Simulation summary

Calculations on orthorhombic CuS$_2$Sb (space group Pnma) with r2SCAN+D3 yield a Debye velocity v$_D$ of 2.75 km s⁻¹, a maximum speed of sound in any direction of 4.80 km s⁻¹, a slowest speed of sound in any crystal direction of 2.28 km s⁻¹, a characteristic acoustic impedance of the polycrystalline material of 22.2 MRayl and a κ$_{min}$ (Cahill, 300 K) of 0.65 W/(m K). Calculations on tetragonal CuGaMg$_2$Se$_4$ (space group I$\bar{4}$2m) with r²SCAN yield a Debye velocity v$_D$ of 2.52 km s⁻¹, a maximum speed of sound in any direction of 4.79 km s⁻¹, a slowest speed of sound in any crystal direction of 1.72 km s⁻¹, a characteristic acoustic impedance of the polycrystalline material of 19.4 MRayl and a κ$_{min}$ (Cahill, 300 K) of 0.57 W/(m K). Calculations on CaHfN2 (space group R-3m) with r²SCAN yield a Debye velocity v$_D$ of 4.66 km s⁻¹, a maximum speed of sound in any direction of 7.11 km s⁻¹, a slowest speed of sound in any crystal direction of 3.95 km s⁻¹, a characteristic acoustic impedance of the polycrystalline material of 54.0 MRayl and a κ$_{min}$ (Cahill, 300 K) of 1.25 W/(m K). Calculations on trigonal MgSSeZn (space group P3m1) with r²SCAN yield a Debye velocity v$_D$ of 2.83 km s⁻¹, a maximum speed of sound in any direction of 5.34 km s⁻¹, a slowest speed of sound in any crystal direction of 2.28 km s⁻¹, a characteristic acoustic impedance of the polycrystalline material of 18.4 MRayl and a κ$_{min}$ (Cahill, 300 K) of 0.65 W/(m K). With r2SCAN+rVV10, we obtain for Be4Se3S (space group P-4m2) a Debye velocity v$_D$ of 4.33 km s⁻¹, a maximum speed of sound in any direction of 6.92 km s⁻¹, a slowest speed of sound in any crystal direction of 3.33 km s⁻¹, a characteristic acoustic impedance of the polycrystalline material of 25.3 MRayl and a κ$_{min}$ (Cahill, 300 K) of 1.06 W/(m K). With r²SCAN, we obtain for YSbO4 (space group P-1) a Debye velocity v$_D$ of 3.67 km s⁻¹, a maximum speed of sound in any direction of 7.25 km s⁻¹, a slowest speed of sound in any crystal direction of 1.98 km s⁻¹, a characteristic acoustic impedance of the polycrystalline material of 38.9 MRayl and a κ$_{min}$ (Cahill, 300 K) of 1.13 W/(m K). With r2SCAN+rVV10, we obtain for trigonal ordered MoTe$_{0.5}$Se$_{1.5}$ (space group P3m1) a Debye velocity v$_D$ of 2.21 km s⁻¹, a maximum speed of sound in any direction of 4.91 km s⁻¹, a slowest speed of sound in any crystal direction of 1.51 km s⁻¹, a characteristic acoustic impedance of the polycrystalline material of 25.6 MRayl and a κ$_{min}$ (Cahill, 300 K) of 0.55 W/(m K). With r²SCAN, we obtain for monoclinic FHfN (space group P2$_1$/c) a Debye velocity v$_D$ of 2.74 km s⁻¹, a maximum speed of sound in any direction of 6.28 km s⁻¹, a slowest speed of sound in any crystal direction of 1.34 km s⁻¹, a characteristic acoustic impedance of the polycrystalline material of 47.5 MRayl and a κ$_{min}$ (Cahill, 300 K) of 0.94 W/(m K). Calculations on pyrite-type Se$_2$Zn with r2SCAN+rVV10 yield a Debye velocity v$_D$ of 2.60 km s⁻¹, a maximum speed of sound in any direction of 4.65 km s⁻¹, a slowest speed of sound in any crystal direction of 1.88 km s⁻¹, a characteristic acoustic impedance of the polycrystalline material of 26.2 MRayl and a κ$_{min}$ (Cahill, 300 K) of 0.63 W/(m K). Calculations on monoclinic MnO$_6$Sm$_2$Ti (space group P2$_1$/c) with r2SCAN+U yield a Debye velocity v$_D$ of 3.75 km s⁻¹, a maximum speed of sound in any direction of 6.65 km s⁻¹, a slowest speed of sound in any crystal direction of 2.94 km s⁻¹, a characteristic acoustic impedance of the polycrystalline material of 43.4 MRayl and a κ$_{min}$ (Cahill, 300 K) of 1.15 W/(m K). With r²SCAN, we obtain for orthorhombic AuCuS (space group Cmcm) a Debye velocity v$_D$ of 1.25 km s⁻¹, a maximum speed of sound in any direction of 4.14 km s⁻¹, a slowest speed of sound in any crystal direction of 0.62 km s⁻¹, a characteristic acoustic impedance of the polycrystalline material of 25.7 MRayl and a κ$_{min}$ (Cahill, 300 K) of 0.40 W/(m K). Calculations on hexagonal Mo$_3$NaSe$_3$ (space group P6$_3$/m) with r2SCAN+rVV10 yield a Debye velocity v$_D$ of 1.92 km s⁻¹, a maximum speed of sound in any direction of 6.69 km s⁻¹, a slowest speed of sound in any crystal direction of 1.39 km s⁻¹, a characteristic acoustic impedance of the polycrystalline material of 22.4 MRayl and a κ$_{min}$ (Cahill, 300 K) of 0.53 W/(m K).